DFT results

In3GaAl4SbAs7 (space group Pm) by rSCAN (remark: doubtful: it includes the strain energy of another functional's geometry) => ΔH_f -0.45 eV/atom
CdIn7Sn (space group Fmm2) by SevenNet-0 (machine-learned potential) => ΔH_f 0.01 eV/atom
rhombohedral AgBS2 (space group R3c, #161) by DFT (LDA) (remark: doubtful: it includes the strain energy of another functional's geometry) => ΔH_f -0.30 eV/atom
rhombohedral Pt3Hf2Mg2 (space group R-3m, #166) by MACE-MPA-0 (machine-learned potential) => ΔH_f -0.93 eV/atom